Calculated properties

AM05 run on cubic chromium monosilicide (CrSi) [P213, No. 198] finished: Cr spin moment = 0.00 μB
vdW-DF2 run on C15 ZrCr2 [Fd-3m, No. 227] finished: Cr spin moment = 0.00 μB